Calculated properties

Formula & Case & Method & Remark & Hole-capture cross section of the -3 charge state at 300 K, direct multiphonon process [cm²] \\
\hline
monoclinic HfO$_{2}$ & complex of a strontium-for-hafnium substitution and interstitial hydrogen, N↑ − N↓ equivalent to 1 μB at q = -2 and 0 μB at q = -3 & DD-r2SCAN + one-dimensional multiphonon theory with HSE06 coupling & one charge is never the lowest (negative U); the pair isn't bound at some charges; one vibration describes it poorly; the host also self-traps holes; from an extrapolated curve; other routes probably dominate; near or past the s-wave limit, so it only shows fast capture; depends on where the coupling is taken; such values missed their lab check badly, and real capture can be far faster & 6.2e-19 \\